First-principles data

We ran r2SCAN meta-GGA on Ru2Rh2Pt in P-3m1 and found that its electronic DOS at the Fermi energy is 0.95 per eV per atom.